First-principles data

## a-InGaZnO4 obtained at a quenching rate of 3 K ps⁻¹, O atom (bonded to 3 In and 1 Ga; 3.02 Å from the defect) at an O vacancy (charge 0; the missing O was bonded to 2 In and 1 Zn; nearest metals In at 1.8 Å, In at 1.9 Å, Zn at 2.0 Å, Ga at 3.0 Å and Zn at 3.4 Å)
HSE06 on r2SCAN geometries results
remark: such values missed their lab check; a learned potential made the glass
quadrupole coupling C_Q of ¹⁷O: 2.25 MHz